Simulation summary

formula & space group & system & functional & remark & result \\
\hline
Cu$_5$Co$_7$ & P3m1, No. 156 & - & optB86b-vdW & - & DOS near E$_F$ (about ±0.4 eV) 0.886 states/eV per atom; near-E$_F$ spin polarization -53.32 %; max. atomic spin moment m$_s$ 1.591 μ_B \\
CoNi$_4$Ru$_2$Si$_4$ & P3m1, No. 156 & on the lattice of CoNi4Ru2Ge4 & AM05 & - & DOS near E$_F$ (about ±0.4 eV) 0.811 states/eV per atom \\
Mn$_3$Fe$_9$Co$_2$Ni & Cm, No. 8 & - & DFT (PBEsol) & doubtful & DOS near E$_F$ (about ±0.4 eV) 1.468 states/eV per atom; near-E$_F$ spin polarization 1.63 %; max. atomic spin moment m$_s$ 1.291 μ_B \\
Nb$_3$VO$_8$ & Pmmm, No. 47 & -2.4% uniaxial strain along [100], other dimensions held & DFT (r2SCAN) & - & DOS near E$_F$ (about ±0.4 eV) 0.382 states/eV per atom; near-E$_F$ spin polarization 43.46 %; max. atomic spin moment m$_s$ 1.923 μ_B; strain-induced change in total energy 7.697 meV atom⁻¹; stress along the uniaxial loading direction (positive for tension) -8.424 GPa \\
MgCdCu$_3$Sn & P6$_3$mc, No. 186 & - & hybrid DFT (HSE06) & - & DOS near E$_F$ (about ±0.4 eV) 0.188 states/eV per atom \\
Sn5Se5S & Cm & - & DFT (PBEsol) & - & DOS near E$_F$ (about ±0.4 eV) 0.394 states/eV per atom \\
LaTeO & Cmce & +1% biaxial strain in the (001) plane & mBEEF & - & DOS near E$_F$ (about ±0.4 eV) 0.182 states/eV per atom \\
Sn$_4$Si$_7$C & Pm, No. 6 & +1% biaxial strain in the (010) plane & DFT (PBEsol) & - & DOS near E$_F$ (about ±0.4 eV) 0.165 states/eV per atom; strain-induced change in total energy 1.888 meV atom⁻¹; mean in-plane stress σ$_∥$ (positive = tensile) 1.396 GPa \\
BaCuTeO6 & P312 & - & r2SCAN+D3(BJ) & - & DOS near E$_F$ (about ±0.4 eV) 0.462 states/eV per atom \\
Zr$_3$Pd$_2$Ni$_2$Bi$_2$P$_2$ & Pm, No. 6 & - & DFT (r2SCAN) & - & DOS near E$_F$ (about ±0.4 eV) 0.392 states/eV per atom \\
C$_6$H$_{10}$Te$_6$ & C2, No. 5 & at 6 GPa & rVV10 & - & DOS near E$_F$ (about ±0.4 eV) 0.202 states/eV per atom \\
CrPt$_{12}$Zn$_3$ & P4/mmm, No. 123 & -1.5% biaxial strain in the (001) plane & DFT (PBEsol) & - & DOS near E$_F$ (about ±0.4 eV) 0.798 states/eV per atom; near-E$_F$ spin polarization 16.59 %; max. atomic spin moment m$_s$ 2.126 μ_B; strain-induced change in total energy 6.514 meV atom⁻¹; mean in-plane stress σ$_∥$ (positive = tensile) -5.031 GPa \\
Ti$_2$W$_{10}$Al$_3$Cu & Fmm2, No. 42 & +3% biaxial strain in the (001) plane & DFT (PBEsol) & - & DOS near E$_F$ (about ±0.4 eV) 0.795 states/eV per atom; strain-induced change in total energy 40.23 meV atom⁻¹; mean in-plane stress σ$_∥$ (positive = tensile) 13.52 GPa \\
Pd$_2$AuTl & P4/mmm, No. 123 & - & WC & - & DOS near E$_F$ (about ±0.4 eV) 0.377 states/eV per atom \\
U$_4$B$_3$C$_5$ & Pmm2, No. 25 & +3.6% uniaxial strain along [100] & DFT (PBEsol) & - & DOS near E$_F$ (about ±0.4 eV) 1.183 states/eV per atom; strain-induced change in total energy 10.56 meV atom⁻¹; stress along the uniaxial loading direction (positive for tension) 7.622 GPa \\
Ba$_3$Sc$_2$HfO$_9$ & P-3m1, No. 164 & +1% biaxial strain in the (0001) plane, other dimensions held & vdW-DF-cx & - & DOS near E$_F$ (about ±0.4 eV) 0.803 states/eV per atom; strain-induced change in total energy 2.580 meV atom⁻¹; mean in-plane stress σ$_∥$ (positive = tensile) 3.012 GPa \\